DFT results

[HSE06] quartz (SiO₂) (space group P3₂21, No. 154), Al_Si, charge 0, spin 1/2, about C1 symmetry, nucleus: Si with 4 O at 1.60 to 1.62 Å, 3.56 Å from the atom with the most spin (remark: HSE06, which gave the structure, may spread the hole too far): net unpaired spin inside the atomic Voronoi polyhedron = 0.000 electrons, PAW-sphere p spin population of the atom = -0.001 electrons
[PBEsol on HSE06 geometries] beta-Si₃N₄, P_Si, charge 0, spin 1/2, about C1 symmetry, nucleus: Si with 4 N at 1.73 to 1.79 Å, 2.59 Å from the atom with the most spin (remark: this charge is never the stable one): net unpaired spin inside the atomic Voronoi polyhedron = 0.111 electrons